## polar orthorhombic (Pca21) ZrO2 with Sn on 25% of the cation sites, unstressed, one Zr24Sn8O64 special quasi-random structure, single-domain, long axis labelled 1, positive 3 along the polarization relative to the fluorite parent phase
LDA results
remark: not checked against measurements
piezoelectric constant e33: -2.76 C/m²
piezoelectric constant e31: -3.35 C/m²
piezoelectric constant e32: -2.33 C/m²
piezoelectric constant e15: -0.46 C/m²
piezoelectric constant e24: 0.39 C/m²

## Ga-doped wurtzite Al0.67Sc0.33N with Ga on 50% of cation sites, zero external stress, random alloy modelled by one Ga24Sc16Al8N48 SQS, no domain walls
PBEsol results
remark: not checked against measurements
piezoelectric constant e33: 1.88 C/m²
piezoelectric constant e31: -0.60 C/m²
piezoelectric constant e15: -0.26 C/m²
piezoelectric constant e31,f of a clamped film: -1.65 C/m²

## cation-deficient wurtzite Al0.75Sc0.25N with 4.17% of cation sites vacant to compensate Ge on 12.5% of cation sites, zero external stress, random alloy modelled by one Al28Sc12Ge6N48 SQS, no domain walls
r²SCAN+rVV10 results
remark: not checked against measurements
piezoelectric constant e33: 2.14 C/m²
piezoelectric constant e31: -0.48 C/m²
piezoelectric constant e15: -0.27 C/m²
piezoelectric constant e31,f of a clamped film: -1.44 C/m²

## Pca2₁ Hf0.5Zr0.5O2 with 6.25% Zn on cation sites, compensated by vacancies on 3.12% of O sites, unstressed, one Hf15Zr15Zn2O62 special quasi-random structure, single-domain, long axis labelled 1, positive 3 along the polarization relative to the fluorite parent phase
PBEsol results
remark: not checked against measurements
piezoelectric constant e33: -0.91 C/m²
piezoelectric constant e31: -0.93 C/m²
piezoelectric constant e32: -1.23 C/m²
piezoelectric constant e15: -0.01 C/m²
piezoelectric constant e24: 0.75 C/m²

## polar orthorhombic (Pca21) ZrO2 with Sc on 6.25% of the cation sites and compensating vacancies on 1.56% of the O sites, (111) film at -3% biaxial strain, one quasi-random Zr30Sc2O63 cell, single domain, axis 1 the long one and 3 along the polarization as counted from fluorite
r2SCAN results
remark: not checked against measurements
piezoelectric constant e33: -2.10 C/m²
piezoelectric constant e31: -0.74 C/m²
piezoelectric constant e32: -2.11 C/m²
piezoelectric constant e15: -0.06 C/m²
piezoelectric constant e24: 0.82 C/m²

## wurtzite Zn0.67Mg0.33O with Sn on 4.17% of the cation sites and compensating vacancies on 4.17% of the cation sites, stress-free, one quasi-random Zn28Mg16Sn2O48 cell, single domain
r2SCAN results
remark: not checked against measurements; functionals disagree widely
piezoelectric constant e33: 2.12 C/m²

## polar orthorhombic (Pca21) ZrO2 with Te on 12.5% of the cation sites, stress-free, one quasi-random Zr28Te4O64 cell, single domain, axis 1 the long one and 3 along the polarization as counted from fluorite
r2SCAN results
remark: not checked against measurements
piezoelectric constant e33: -0.71 C/m²
piezoelectric constant e31: -1.76 C/m²
piezoelectric constant e32: -1.19 C/m²
piezoelectric constant e15: -0.57 C/m²
piezoelectric constant e24: 0.78 C/m²

## polar orthorhombic (Pca21) HfO2 with Si on 9.38% of the cation sites, unstressed, one Hf29Si3O64 special quasi-random structure, single-domain, long axis labelled 1, positive 3 along the polarization relative to the fluorite parent phase
LDA results
remark: not checked against measurements
piezoelectric constant e33: -2.25 C/m²
piezoelectric constant e31: -1.97 C/m²
piezoelectric constant e32: -1.53 C/m²
piezoelectric constant e15: -0.63 C/m²
piezoelectric constant e24: 1.31 C/m²

## Pca2₁ HfO2 with 3.12% Sr on cation sites, compensated by vacancies on 1.56% of O sites, Hf31SrO63 SQS (one configuration), (001) film, in-plane strain +3% biaxial, single domain, long axis labelled 1, polarization axis labelled 3 with its sense taken from the fluorite parent
r²SCAN+rVV10 results
remark: not checked against measurements
piezoelectric constant e33: -2.78 C/m²
piezoelectric constant e31: -4.68 C/m²
piezoelectric constant e32: -2.64 C/m²
piezoelectric constant e15: -0.88 C/m²
piezoelectric constant e24: 0.15 C/m²

## Y-doped wurtzite GaN with Y on 33.3% of cation sites, (0001) layer biaxially strained by -1%, one quasi-random Ga32Y16N48 structure, one polar domain
r2SCAN results
remark: not checked against measurements
piezoelectric constant e33: 1.56 C/m²
piezoelectric constant e31: -0.72 C/m²
piezoelectric constant e15: -0.44 C/m²
piezoelectric constant e31,f of a clamped film: -1.53 C/m²

## cation-deficient wurtzite Zn0.67Mg0.33O with 4.17% of cation sites vacant to compensate Hf on 4.17% of cation sites, zero external stress, random alloy modelled by one Zn28Mg16Hf2O48 SQS, no domain walls
r2SCAN results
remark: not checked against measurements
piezoelectric constant e33: 1.61 C/m²
piezoelectric constant e31: -0.46 C/m²
piezoelectric constant e15: -0.36 C/m²
piezoelectric constant e31,f of a clamped film: -1.68 C/m²

## polar Pca2₁ ZrO2 with cation-site fractions of 9.38% Sc and 9.38% V, unstressed, one Zr26Sc3V3O64 special quasi-random structure, single-domain, long axis labelled 1, positive 3 along the polarization relative to the fluorite parent phase
r2SCAN results
remark: not checked against measurements; functionals disagree widely
piezoelectric constant e33: -0.63 C/m²

## polar orthorhombic (space group No. 29) Hf0.5Zr0.5O2 co-substituted with Y (3.12% of cation sites) and Gd (3.12% of cation sites) plus compensating O-site vacancies (1.56% of O sites), unstressed, one Hf15Zr15YGdO63 special quasi-random structure, single-domain, long axis labelled 1, positive 3 along the polarization relative to the fluorite parent phase
r²SCAN+rVV10 results
remark: not checked against measurements
piezoelectric constant e33: -1.50 C/m²
piezoelectric constant e31: -1.34 C/m²
piezoelectric constant e32: -1.64 C/m²
piezoelectric constant e15: -0.19 C/m²
piezoelectric constant e24: 0.64 C/m²

## wurtzite GaN co-doped with Zn (16.7% of cation sites) and Ta (8.33% of cation sites), zero external stress, random alloy modelled by one Ga36Zn8Ta4N48 SQS, no domain walls
r²SCAN+rVV10 results
remark: not checked against measurements
piezoelectric constant e33: 0.90 C/m²
piezoelectric constant e31: -0.37 C/m²
piezoelectric constant e15: -0.25 C/m²
piezoelectric constant e31,f of a clamped film: -0.65 C/m²

## wurtzite Al0.67Sc0.33N with compensating vacancies on 2.08% of the cation sites and compensating vacancies on 2.08% of the N sites, stress-free, one quasi-random Al31Sc16N47 cell, single domain
LDA results
piezoelectric constant e33: 3.06 C/m²
piezoelectric constant e31: -0.73 C/m²
piezoelectric constant e15: -0.22 C/m²
piezoelectric constant e31,f of a clamped film: -3.30 C/m²

## wurtzite AlN with Ca on 16.7% of the cation sites and Si on 16.7% of the cation sites, (0001) film at +3% biaxial strain, one quasi-random Al32Ca8Si8N48 cell, single domain
PBEsol results
remark: not checked against measurements
piezoelectric constant e33: 1.84 C/m²
piezoelectric constant e31: -0.37 C/m²
piezoelectric constant e15: -0.15 C/m²
piezoelectric constant e31,f of a clamped film: -1.17 C/m²

## polar Pca2₁ HfO2 with cation-site fractions of 6.25% Al and 6.25% Ta, Hf28Al2Ta2O64 SQS (one configuration), (001) film, in-plane strain 0% biaxial, single domain, long axis labelled 1, polarization axis labelled 3 with its sense taken from the fluorite parent
LDA results
remark: not checked against measurements
piezoelectric constant e33: -1.54 C/m²
piezoelectric constant e31: -1.77 C/m²
piezoelectric constant e32: -1.51 C/m²
piezoelectric constant e15: -0.28 C/m²
piezoelectric constant e24: 0.72 C/m²

## In-doped wurtzite Ga0.75Sc0.25N with In on 12.5% of cation sites, zero external stress, random alloy modelled by one Ga30Sc12In6N48 SQS, no domain walls
r²SCAN+rVV10 results
remark: not checked against measurements
piezoelectric constant e33: 1.53 C/m²
piezoelectric constant e31: -0.54 C/m²
piezoelectric constant e15: -0.29 C/m²
piezoelectric constant e31,f of a clamped film: -1.26 C/m²

## Pca2₁ ZrO2 with 12.5% B on cation sites, compensated by vacancies on 3.12% of O sites, unstressed, one Zr28B4O62 special quasi-random structure, single-domain, long axis labelled 1, positive 3 along the polarization relative to the fluorite parent phase
r²SCAN+rVV10 results
remark: not checked against measurements; the polar phase is strongly distorted
piezoelectric constant e33: -0.78 C/m²
piezoelectric constant e31: -0.89 C/m²
piezoelectric constant e32: -0.63 C/m²
piezoelectric constant e15: -0.17 C/m²
piezoelectric constant e24: 0.42 C/m²

## polar Pca2₁ ZrO2 with cation-site fractions of 12.5% In and 12.5% Ta, unstressed, one Zr24In4Ta4O64 special quasi-random structure, single-domain, long axis labelled 1, positive 3 along the polarization relative to the fluorite parent phase
r²SCAN+rVV10 results
remark: not checked against measurements
piezoelectric constant e33: -1.83 C/m²
piezoelectric constant e31: -2.45 C/m²
piezoelectric constant e32: -1.92 C/m²
piezoelectric constant e15: -0.35 C/m²
piezoelectric constant e24: 0.67 C/m²

## As-doped wurtzite GaN (8.33% anion substitution), unstrained single-domain Ga48N44As4 supercell
r2SCAN results
remark: not checked against measurements
piezoelectric constant e33: 0.69 C/m²
piezoelectric constant e31: -0.31 C/m²
piezoelectric constant e15: -0.22 C/m²
piezoelectric constant e31,f of a clamped film: -0.47 C/m²

## Lu-doped wurtzite GaN with Lu on 41.7% of cation sites, zero external stress, random alloy modelled by one Ga28Lu20N48 SQS, no domain walls
r²SCAN+rVV10 results
remark: not checked against measurements
piezoelectric constant e33: 1.88 C/m²
piezoelectric constant e31: -0.58 C/m²
piezoelectric constant e15: -0.28 C/m²
piezoelectric constant e31,f of a clamped film: -1.76 C/m²

## wurtzite Al0.75Sc0.25N doped with O (6.25% of anion sites), charge-compensated by cation vacancies (2.08% of cation sites), zero external stress, random alloy modelled by one Al35Sc12N45O3 SQS, no domain walls
HSE06 results
remark: not checked against measurements
piezoelectric constant e33: 2.04 C/m²
piezoelectric constant e31: -0.65 C/m²
piezoelectric constant e15: -0.26 C/m²
piezoelectric constant e31,f of a clamped film: -1.64 C/m²

## polar orthorhombic (Pca21) ZrO2 with La on 6.25% of the cation sites, Y on 6.25% of the cation sites and compensating vacancies on 3.12% of the O sites, stress-free, one quasi-random Zr28La2Y2O62 cell, single domain, axis 1 the long one and 3 along the polarization as counted from fluorite
r²SCAN+rVV10 results
remark: not checked against measurements; the polar phase is strongly distorted; functionals disagree widely
piezoelectric constant e33: -0.18 C/m²